Simulation summary

Ge4TiV (space group F222) was studied in SevenNet-0 (machine-learned potential), where its lowest optical phonon at the zone centre (negative if imaginary) equals 77.09 cm⁻¹.
Within GGA-PBEsol, Ni2Pd3PtSi3 (space group Amm2) is found to have a lowest optical phonon at the zone centre (negative if imaginary) of 83.23 cm⁻¹.